Calculated properties

We ran r2SCAN-D4/SMD//B3LYP-D4 on the aqueous Si(OH)F₂-OSiH₃ + NH₂O⁻ reaction (Si–O cleavage, SiO₂ cluster model) (3 added explicit waters, c(etchant) = 1 mol/L, along the associative path) (remark: this method missed its lab check) and found that its Gibbs free energy barrier at 25 °C (largest rise from the reactants or any preceding minimum) is 66.1 kJ mol⁻¹ and its log10 of the pseudo-first-order Eyring rate constant per bond in s⁻¹ at 25 °C and 1 mol/L etchant is 1.2.

We ran scalar-relativistic r2SCAN on a pair of neutral Ag and Ba atoms in vacuum (most stable electronic state found within the spin-unrestricted approach) and found that its number of excess majority-spin electrons at a distance of 0.9 Å is 1, its number of excess majority-spin electrons at a distance of 1 Å is 1, its number of excess majority-spin electrons at a distance of 1.1 Å is 1, its number of excess majority-spin electrons at a distance of 1.2 Å is 1, its number of excess majority-spin electrons at a distance of 1.3 Å is 1 and its number of excess majority-spin electrons at a distance of 1.4 Å is 1.